Computed values

| Crystal | Space group | Case | Functional | Result |
|---|---|---|---|---|
| hexagonal Co3 Ga1 Zr2 | P63/mmc | (11-22) face | DFT-r2SCAN | electron work function 4.06 eV |
| trigonal O1 Zr2 | P312 | (11-22) face | r2SCAN+rVV10 | electron work function 3.55 eV |
| orthorhombic Ag2 Cd1 S3 Se1 Si1 | Pmn21 | - | r2SCAN+rVV10 | density ρ 4.89 g cm⁻³; energy relative to competing phases 18 meV per atom; cohesive energy per atom 3.57 eV/atom |
| clinopyroxene CaZnGe2O6 | - | - | DFT-r2SCAN | ΔE_f -2.15 eV/atom |
| 2H-VS2 | P63/mmc | orbitals: S V | r2SCAN+rVV10 | proportion of sulfur p states at the bottom of the conduction band of a free-standing single layer 14 %; V s contribution to the monolayer conduction band minimum 2 %; V d-orbital contribution to the CBM of an isolated layer 76 % |
| orthorhombic Ni2 Sc3 Si3 | Cmcm | - | DFT-PBEsol | density ρ 4.56 g cm⁻³; energy relative to competing phases -1 meV per atom; N(E_F) 0.39 per eV per atom |
| orthorhombic Be2 Cd1 Se3 | Fdd2 | Sb dopant on a Se site (SbSe) | the study of a defect (r2SCAN, against HSE06's band edges, with one trapped carrier's self-interaction removed) | E_form (mid-gap Fermi level, growth conditions favoring the defect) 1.28 eV; E_form (lowest-energy defect site, midgap E_F, growth conditions favouring the defect) 1.28 eV |
| Fe6CoGe | R3m | - | DFT-r2SCAN | shear modulus 75 GPa; Young modulus 196 GPa |